According to r2SCAN, La4Ni3Sb8 (Fmm2) has a mean density of states in a window of roughly ±0.4 eV centred on EF of 0.547 states/eV per atom.